Computed values

We ran HSE06 on r2SCAN geometries on gallium on the silicon sublattice at the Si core of a basal 90° Shockley partial in SiC (P63mc, hexagonal) (4H polytype, Burgers vector 1/3⟨1-100⟩, line along ⟨11-20⟩, glide plane (0001), core structure: glide set, with the single-period reconstruction, one defect per 12.3 Å of line) (remark: the same calculation in r2SCAN missed its lab check in Si) and found that its binding energy to the dislocation (positive = attractive) at a Fermi level 0.76 eV above the VBM is 1.87 eV and its binding energy to the dislocation (positive = attractive) at a Fermi level 2.61 eV above the VBM is 0.46 eV.